DFT results

W(CH3)4(OH)2···H2O precursor complex on the gas-phase protolysis pathway to W(CH3)3(OH)3 + CH4, multiplicity = 1 / ωB97X-D3(BJ) / distance between the W and C atoms whose bond is broken in the reaction: 2.17 Å / Mayer bond order (MBO) of the W–C bond cleaved during the reaction: 1.01 / distance between the H and O atoms whose bond is broken in the reaction: 0.97 Å / Mayer bond order (MBO) of the H–O bond cleaved during the reaction: 0.98 / W-O bond distance (bond that forms during the reaction): 4.26 Å / MBO(W–O) for the bond formed during the reaction: 0.00